First-principles data

At the r²SCAN with HSE06 band edges level, Ru3Mn deposited on HfO2 (remark: a learned potential made the glass; doubtful) shows a barrier height ΦBp of 3.616 eV. At the r²SCAN with HSE06 band edges level, Co3Cd deposited on ZrO2 (remark: a learned potential made the glass; doubtful) shows a barrier height ΦBp of 3.883 eV. According to r²SCAN with HSE06 band edges, La3Al deposited on SiO2 (remark: a learned potential made the glass; doubtful) has a barrier height ΦBp of 6.058 eV. According to r²SCAN with HSE06 band edges, largely disordered Ir3Tl deposited on HfSiO4 (remark: a learned potential made the glass; doubtful) has a barrier height ΦBp of 3.905 eV.